formula; symmetry; functional; volume [Å³/atom]
ordered ZrS₀.₅Se₁.₅; P3m1; DFT-LDA; 23
Ta₂NbCN₂; Pm; GGA-PBE; 12